DFT results

Calculations on Ni(C₂H₈N₂)(C₂O₄) (space group C2/m, monoclinic) with r2SCAN+rVV10 yield a ⟨V_Bader⟩(N) of 12.6 Å3, a ⟨V_Bader⟩(H) of 4.8 Å3, a ⟨V_Bader⟩(Ni) of 9.2 Å3, a ⟨V_Bader⟩(C) of 6.0 Å3 and a ⟨V_Bader⟩(O) of 15.0 Å3.
Calculations on SnSr₂GeTe₄ (space group P2/m, monoclinic) with r2SCAN+rVV10 yield a VB1–VB2 splitting of 0.63 eV.